Simulation summary

- monoclinic hafnium oxide, Ca substitutional on Hf complexed with a W substitutional on Hf, charge -1, spin 1/2, about C1 symmetry, nucleus: O with 1 W at 1.94 Å and 2 Hf at 2.14 to 2.16 Å, 1.94 Å from the atom with the most spin: DD-PBE0 on HSE06 geometries isotropic ¹⁷O hyperfine coupling a 3.18 MHz, axial ¹⁷O hyperfine coupling b (A∥ = a + 2b) -5.15 MHz, quadrupole coupling eQVzz/h of ¹⁷O -2.66 MHz, net spin on the atom (in its Voronoi cell) 0.030 electrons
- α-alumina, Ge substitutional on Al complexed with a Si substitutional on Al, charge +1, spin 1/2, about C1 symmetry, nucleus: O with 3 Al at 1.85 to 2.00 Å and 1 Ge at 1.87 Å, 1.87 Å from the atom with the most spin: PBEsol on HSE06 geometries (remark: this charge is never the stable one) isotropic ¹⁷O hyperfine coupling a -94.2 MHz, axial ¹⁷O hyperfine coupling b (A∥ = a + 2b) -14.1 MHz, net spin on the atom (in its Voronoi cell) 0.086 electrons